crystal  space group  theory  V/N [Å³/atom]
InSn2S4  Cmmm  r²SCAN  24.2